Q: What does DFT-r2SCAN give for Hf2O3Se in P21/c?
A: The net magnetic moment μ is 0.0 μ_B/atom.

Q: What does DFT-r2SCAN give for Hf2ZrW2C5 in R-3m?
A: The net magnetic moment μ is 0.0 μ_B/atom.

Q: What does DFT-r2SCAN give for Ca5Ta4O15 in P321?
A: The net magnetic moment μ is 0.0 μ_B/atom.

Q: What does DFT-r2SCAN give for Cs2NdScTe4 in Pmma (remark: 4f moments left out)?
A: The net magnetic moment μ is 0.0 μ_B/atom.

Task: estimate the r2SCAN+rVV10 result for Cd2(OH)2ClF in Pmc21.
Answer: net magnetic moment μ 0.0 μ_B/atom

Q: What does r2SCAN+rVV10 give for Ac3Te2Se2 in I213?
A: The net magnetic moment μ is 0.0 μ_B/atom.

Task: estimate the DFT-r2SCAN result for Co8Zn3Ge5 in Pm-3m.
Answer: net magnetic moment μ 0.3 μ_B/atom

Task: estimate the DFT-r2SCAN result for CsTh6Al9Si7As2 in P-6m2.
Answer: net magnetic moment μ 0.0 μ_B/atom

Task: estimate the SCAN result for YBi3O6 in R3.
Answer: net magnetic moment μ 0.0 μ_B/atom

Q: What does r2SCAN+rVV10 give for Mg2Sn3Se6S2 in P213?
A: The net magnetic moment μ is 0.0 μ_B/atom.

Q: What does r2SCAN+rVV10 give for Ba4Hf3O8(O2)2 in C2/m?
A: The net magnetic moment μ is 0.0 μ_B/atom.

Task: estimate the DFT-r2SCAN result for Co5Ir2Pd8 in I4/m.
Answer: net magnetic moment μ 1.0 μ_B/atom

Q: What does DFT-r2SCAN give for Cu2PdAuO4 in Pnnm (remark: the magnetic order is undecided)?
A: The net magnetic moment μ is 0.0 μ_B/atom.

Q: What does DFT-r2SCAN give for MgTi6C3O6 in P-31m?
A: The net magnetic moment μ is 0.0 μ_B/atom.

Q: What does DFT-r2SCAN give for Ba8AuTa15O24(PO4)16 in R3?
A: The net magnetic moment μ is 0.0 μ_B/atom.

Task: estimate the r2SCAN+U result for ZnAl2SiO6 in R3.
Answer: net magnetic moment μ 0.0 μ_B/atom

Q: What does DFT-HSE06 give for BaMgPF in P4/nmm?
A: The net magnetic moment μ is 0.0 μ_B/atom.

Q: What does DFT-r2SCAN give for LiNi16Si24Te8 in R-3m?
A: The net magnetic moment μ is 0.0 μ_B/atom.

Q: What does DFT-HSE06 give for FeIn2CrO6 in Ibca?
A: The net magnetic moment μ is 0.0 μ_B/atom.

Task: estimate the r2SCANh result for Al3TiN4 in Pmn21.
Answer: net magnetic moment μ 0.0 μ_B/atom

Task: estimate the DFT-r2SCAN result for La2N2S in C2/c.
Answer: net magnetic moment μ 0.0 μ_B/atom

Q: What does DFT-HSE06 give for MgZn3O4 in Cm?
A: The net magnetic moment μ is 0.0 μ_B/atom.

Task: estimate the DFT-r2SCAN result for Ti8CrB18 in P6/mmm (remark: the magnetic order is undecided).
Answer: net magnetic moment μ 0.1 μ_B/atom

Q: What does DFT-r2SCAN give for PdZn in Pnma?
A: The net magnetic moment μ is 0.0 μ_B/atom.

Q: What does r2SCAN+rVV10 give for Ti2SnSeS4 in P21/c?
A: The net magnetic moment μ is 0.0 μ_B/atom.

Task: estimate the DFT-HSE06 result for BaZn3(NH2)3ClF4 in P1.
Answer: net magnetic moment μ 0.0 μ_B/atom

Task: estimate the DFT-HSE06 result for AgGeBr3·H2O in Cc.
Answer: net magnetic moment μ 0.0 μ_B/atom

Q: What does DFT-r2SCAN give for UN in R-3m?
A: The net magnetic moment μ is 0.0 μ_B/atom.

Task: estimate the DFT-r2SCAN result for Mn6Co5Ga in Cmmm.
Answer: net magnetic moment μ 2.3 μ_B/atom

Q: What does r2SCAN+U give for LiLa7Ni8O16(O2)8 in P1 (remark: the magnetic order is undecided)?
A: The net magnetic moment μ is 0.0 μ_B/atom.

Task: estimate the DFT-r2SCAN result for L10 TaIr.
Answer: net magnetic moment μ 0.0 μ_B/atom

Q: What does DFT-r2SCAN give for Pb7Hf3O20 in P2/c?
A: The net magnetic moment μ is 0.0 μ_B/atom.